Computed values

We ran r²SCAN on Au-for-Ta substitution in amorphous Ru50Ta50 (averaged over sites) (remark: this method missed its lab check; a learned potential made the glass; only 2 sites gave a value; sites were chosen for an easy hop of the host's atom) and found that its difference in vacancy-mediated diffusion activation energy from Ta self-diffusion, taken as barrier difference less vacancy binding energy is -0.15 eV.
When W-for-Ta substitution in amorphous Cu50Ta50 (averaged over sites) is calculated with r²SCAN (remark: this method missed its lab check; a learned potential made the glass; some hops don't start from their lowest state; only 2 sites gave a value; sites were chosen for an easy hop of the host's atom), the difference in vacancy-mediated diffusion activation energy from Ta self-diffusion, taken as barrier difference less vacancy binding energy is 0.73 eV.
We ran PBEsol on r2SCAN geometries on Na on Ta's site in amorphous TaC (mean over sites) (remark: not checked against measurements; a learned potential made the glass; some hops end in hardly any well; some hops differ from the host atom's; only 2 sites gave a value; sites were chosen for an easy hop of the host's atom) and found that its difference in vacancy-mediated diffusion activation energy from Ta self-diffusion, taken as barrier difference less vacancy binding energy is -1.29 eV.